Q: What does DFT-LDA give for monoclinic AgInNi₃ [C2/m, #12]?
A: The cell volume per atom is 13.2 Å³/atom.

Task: estimate the HSE06 hybrid DFT result for a (112̄0)-oriented surface of trigonal BaBi₂Li₂Sr [P3̄m1, #164] (film thickness 7.4 Å).
Answer: conduction band minimum below the vacuum level 2.86 eV

Task: estimate the r2SCAN meta-GGA result for the (100) surface of PdTl2Br2Cl4 [I4/mmm] (10.4 Å film).
Answer: γ_surf 0.12 J/m²

Task: estimate the DFT (PBEsol) result for a neutral V_La center in tetragonal Cu₂LaO₄ [I4₁/a, #88] (28 atoms per supercell, pure elements as reference) (remark: doubtful).
Answer: formation energy E_f 10.14 eV

Q: What does r2SCAN meta-GGA give for a neutral Te_Sc center (site 2 of 3) in triclinic SbSc₅Te₅ [P1̄, #2] (33 atoms per supercell, pure elements as reference)?
A: The formation energy E_f is 3.22 eV.

Q: What does PBEsol+D3 give for orthorhombic Br₄H₂LiRb [I222, #23]?
A: The E_form is -1.33 eV/atom.

Task: estimate the r2SCAN meta-GGA result for Hf2TaSe3Te3 [P1].
Answer: calculated VBM–CBM gap 0.00 eV

Task: estimate the r²SCAN+rVV10 result for Mn substituting for Mg in MgMoN2 [P63/mmc] (12.5% Mn).
Answer: calculated largest gap near E_F 0.824 eV and calculated energy of the lowest unoccupied state relative to the highest occupied state 0.824 eV

Q: What does DFT (PBEsol) give for TaNb6Ru7 [C2/m]?
A: The density of states within about 0.4 eV of the Fermi energy is 0.573 states/eV per atom, the shear modulus (VRH average) is 98.51 GPa, the Hill-averaged Young's modulus is 261.8 GPa, the ν_H is 0.329, the polycrystalline longitudinal elastic wave velocity v_l is 5.914 km s⁻¹ and the shear sound speed (polycrystalline) is 2.986 km s⁻¹.

Task: estimate the HSE06 hybrid DFT result for a Cu_Zn center in monoclinic AlPd₃Zn₂Zr₃ [Cm, #8] (1 in every 12 substituted).
Answer: energy of substitution 0.56 eV

Task: estimate the OFR2 result for a nanosheet of rhombohedral InS [R3̄m, #166] (number of layers: 2).
Answer: m_e* 0.22 m₀

Q: What does r2SCAN meta-GGA give for a Bi_Sn center in tetragonal O₄SnSr₂ [P4₂/ncm, #138] (1 in every 4 substituted) (remark: doubtful)?
A: The net spin magnetization integrated over the cell is 0.375 Bohr magnetons and the maximum spin magnetic moment on a single atom is 0.072 Bohr magnetons.

Q: What does TM give for a neutral Ag interstitial in Au6AgSn [P-6m2] (24-atom cell, from the pure elements) (remark: doubtful: it includes the strain energy of another functional's geometry)?
A: The formation energy E_f is 2.01 eV.

Q: What does r2SCAN meta-GGA give for a (112̄0)-oriented surface of rhombohedral Cd₄SSe₄Zn [R3m, #160] (film thickness 8.4 Å)?
A: The ionization potential is 6.04 eV.

Q: What does TM give for tetragonal Al₂RuSc₃ [P4/mmm, #123]?
A: The density of states within about 0.4 eV of the Fermi energy is 0.383 states/eV per atom.

Q: What does r2SCAN meta-GGA give for a Mn_Pd center in MoSi2-type PdTi₂ [I4/mmm, #139] (1 in every 9 substituted) (remark: doubtful)?
A: The energy of substitution is 1.51 eV.